| Formula | Case | Method | Remark | Thermodynamic threshold (T = 0 K) [eV] |
|---|---|---|---|---|
| gas-phase dissociative ionization e⁻ + Zn(tBu) → Zn + tBu⁺ + 2 e⁻ | - | r2SCAN-D4//ωB97X-D3(BJ) | not checked against measurements | 7.05 |
| the gas-phase dissociative ionization e⁻ + CClBrI → CClI⁺ + Br + 2 e⁻ | - | r2SCAN-D4//ωB97X-D3(BJ) | not checked against measurements | 10.89 |
| gas-phase dissociative ionization e⁻ + InF3(SMe2) → InF2(SMe2) + F⁺ + 2 e⁻ | - | ωB97M-V//ωB97X-D3(BJ) | not checked against measurements | 22.14 |
| gas-phase EI fragmentation Bi(SiH$_3$) + e⁻ → [SiH$_3$]⁺ + Bi + 2e⁻ | - | r2SCAN-D4//ωB97X-D3(BJ) | not checked against measurements | 10.28 |
| electron-induced heterolytic cleavage of gas-phase RhS into the Rh cation and the S anion | - | ωB97M-V//ωB97X-D3(BJ) | not checked against measurements; unsure, as CCSD(T) disagrees; an atom's spin-orbit lowering may be too small | 8.54 |
| gas-phase dissociative electron attachment e⁻ + NHSiMe3 → SiMe3⁻ + NH | parent molecule: trimethylsilylaminyl radical | PBE0-D3(BJ)//ωB97X-D3(BJ) | not checked against measurements | 3.10 |
| gas-phase dissociative electron attachment e⁻ + SiMe2(nBu) → SiMe(nBu) + CH3⁻ | - | r2SCAN-D4//ωB97X-D3(BJ) | not checked against measurements | 2.94 |
| the gas-phase dissociative electron attachment e⁻ + Mn(OH)2 → Mn(OH) + OH⁻ | - | r2SCAN-D4//ωB97X-D3(BJ) | not checked against measurements | 2.65 |
| gas-phase dissociative electron attachment e⁻ + PH2(OtBu) → PH(OtBu) + H⁻ | - | B2GP-PLYP-D3(BJ)//ωB97X-D3(BJ) | not checked against measurements | 2.63 |
| gas-phase dissociative electron attachment e⁻ + ZrCpMe → ZrCp⁻ + CH3 | - | PBE0-D3(BJ)//ωB97X-D3(BJ) | not checked against measurements | 2.31 |
| the gas-phase dissociative ionization e⁻ + MnCl(CO)3 → Mn(CO)3 + Cl⁺ + 2 e⁻ | - | ωB97M-V//ωB97X-D3(BJ) | not checked against measurements | 17.19 |
| gas-phase dissociative electron attachment e⁻ + Ru(PMe3) → Ru⁻ + PMe3 | - | B2GP-PLYP-D3(BJ)//ωB97X-D3(BJ) | not checked against measurements; spin-contaminated; an atom's spin-orbit lowering may be too small | 0.75 |
| the gas-phase dissociative electron attachment e⁻ + HCS → CS + H⁻ | - | B2GP-PLYP-D3(BJ)//ωB97X-D3(BJ) | not checked against measurements | 1.66 |
| electron-induced cleavage of a free In(CF$_3$)$_3$ molecule into neutral In(CF$_3$)$_2$, the CF$_3$⁺ fragment ion and 2 outgoing electrons | - | B2GP-PLYP-D3(BJ)//ωB97X-D3(BJ) | not checked against measurements | 11.45 |
| gas-phase dissociative ionization e⁻ + GaMe(NMe3) → GaMe + NMe3⁺ + 2 e⁻ | - | B2GP-PLYP-D3(BJ)//ωB97X-D3(BJ) | not checked against measurements | 8.22 |
| the gas-phase dissociative electron attachment e⁻ + Rh(MeCp)2 → Rh(MeCp) + MeCp⁻ | - | B2GP-PLYP-D3(BJ)//ωB97X-D3(BJ) | not checked against measurements | 2.56 |